{"compound": "OsSrB", "space_group": "P4/nmm", "method": "r2SCAN+rVV10", "mean atomic volume [Å³ per atom]": 23.8}
{"compound": "Sr2CaC3S", "space_group": "P21", "method": "BEEF-vdW", "mean atomic volume [Å³ per atom]": 20.2}
{"compound": "InZr₃", "space_group": "Pm3̄m", "method": "r²SCAN", "density [g/cm3]": 7.25, "energy above the lowest-energy combination of other phases [meV/atom]": -43, "crystal binding energy relative to isolated atoms [eV/atom]": 5.17, "electronic density of states at the Fermi level N(E_F) [per eV per atom]": 0.70}
{"compound": "BiSnKAs₂", "space_group": "R3m", "method": "r2SCAN+rVV10", "magnetic moment [μB per atom]": 0.00}
{"compound": "Ba2SrNbO5(OH)", "space_group": "Cm", "method": "r²SCAN", "formation energy per atom [eV/atom]": -2.86}
{"compound": "Ag₂BaP₂", "space_group": "I4/mmm", "method": "r²SCAN", "mean atomic volume [Å³ per atom]": 21.4}
{"compound": "Li₄Na₅NS₃", "space_group": "P4̄3m", "system": "gap: G0W0", "method": "the Bethe-Salpeter equation (on r2SCAN's bands)", "BSE-calculated electron–hole binding energy of the lowest-lying spin-singlet exciton [eV]": 0.336, "energy of the first bright exciton relative to the lowest singlet [meV]": 0.000, "E(first non-dark singlet) − E(S_1) [meV]": 0.000, "total oscillator strength of the lowest bright exciton [per nm³]": 1.38, "oscillator strength of the first bright exciton along its strongest polarization direction [per nm³]": 1.4, "exciton singlet–triplet splitting [meV]": 118.0}
{"compound": "LaCsO₂", "space_group": "P6₃/mmc", "method": "GGA-PBEsol", "formation energy per atom [eV/atom]": -2.63}
{"compound": "TcFeLi₂O₆", "space_group": "R3̄", "method": "r2SCAN+U", "theoretical bandgap energy [eV]": 1.15}
{"compound": "ZrSrN₂", "space_group": "P4/nmm", "method": "r²SCAN", "density [g/cm3]": 5.05, "crystal binding energy relative to isolated atoms [eV/atom]": 5.83}
{"compound": "GaGeP", "space_group": "P3m1", "method": "r2SCAN, averaged at 300 K", "average effective mass of holes [mₑ]": 0.46}
{"compound": "BaNaP", "space_group": "P6₃/mmc", "method": "r2SCAN+rVV10", "formation energy per atom [eV/atom]": -0.94}